formula; space group; method; reflectance (450 nm) [%]; reflectance (550 nm) [%]; reflectance (633 nm) [%]; reflectance (650 nm) [%]
TbGa; Cmcm; r2SCAN; 38; 44; 45; 46
BaMgPdGa₂; Imm2, no. 44; r2SCAN; 54; 64; 62; 60
NbFeAl₂; P4/mmm, no. 123; r2SCAN; 50; 48; 51; 50
FeNiGa; P3m1, no. 156; r2SCAN; 44; 49; 53; 53
Ba₃AlSb₂O₉; P-3m1, no. 164; r2SCAN; 8; 11; 11; 10
NiHf₂N₂; I4/mmm, no. 139; r2SCAN; 29; 32; 37; 38
RhIr₂Zn; C2/m, no. 12; r2SCAN; 65; 69; 73; 74
Ca₅RhPd₂; Pbam, no. 55; r2SCAN; 48; 51; 53; 54
La₂YGa₂; P4/mbm, no. 127; r2SCAN; 51; 47; 49; 53
Nb3WRe; Cmcm; r2SCAN; 57; 58; 61; 61
Ti₂CS MAX phase; -; r2SCAN; 34; 45; 51; 51
Ba2MgAu4Si3; P-4m2; r2SCAN; 49; 56; 53; 52